First-principles data

When thallium-doped Si$_3$Ge (P-4m2) containing 7.5×10²⁰ cm⁻³ of substitutional Tl_Ge (6.25% of that sublattice) (ordered alloy, periodic array of neutral dopants, at the undoped r2SCAN lattice, no spin-orbit coupling) is calculated with HSE06 on r²SCAN geometries (remark: not checked against measurements), the shift on doping of the lowest level into which the valence band edge splits is -0.796 eV, the spectral weight of the lowest level into which the valence band edge splits is 12 %, the shift on doping of the second-lowest level into which the valence band edge splits is 0.238 eV and the spectral weight of the second-lowest level into which the valence band edge splits is 86 %.